crystal, case, theory, remark, result
monoclinic Ga2O3, "Te replacing O, charge +1, spin 1/2, on the O site with 3 Ga at a mean 1.91 Å, about Cs symmetry, nucleus: Ga with 5 O at 1.90 to 2.14 Å and 1 Te at 2.53 Å, 2.53 Å from the atom with the most spin, mean of 2 alike", PBEsol on HSE06 geometries, this charge is never the stable one; the isotropic part lacks core polarization, "isotropic hyperfine parameter a(⁶⁹Ga) 36.4 MHz; b(⁶⁹Ga) (axial hf term, A∥ = a + 2b) 4.28 MHz"
one N atom on free-standing monolayer h-BN with a six-atom pore (one ring) whose 6 edge atoms are each terminated by one H, -, rev-vdW-DF2 on r2SCAN+rVV10 geometries, "r2SCAN+rVV10 missed the one such barrier measured; the atom probably desorbs more easily than it passes; assumes that the spin changes freely; changing places with one of the sheet's atoms may be far easier; a lower state that displaces an atom of the sheet isn't counted; partly strain, at r2SCAN+rVV10's lattice constant", barrier to pass through the sheet from its deepest site 1.49 eV
gas-phase dissociative ionization e⁻ + BMe2(NiPr2) → BMe(NiPr2)⁺ + CH3 + 2 e⁻, -, ωB97M-V//ωB97X-D3(BJ), not checked against measurements, thermodynamic energy threshold E_thr at 0 K 9.37 eV
"adsorbed C2 on RhAl(110) (mixed Al/Rh termination, Al precoverage 15.8 nm⁻²)", A = 1.01 nm², optB88-vdW//rev-vdW-DF2, the same calculation in rev-vdW-DF2 missed its lab check on clean surfaces; the surface itself rearranges, formation energy w.r.t. CH4(g) + H2(g) 4.06 eV; ΔE_ads relative to the clean surface (positive = weaker adsorption) 0.32 eV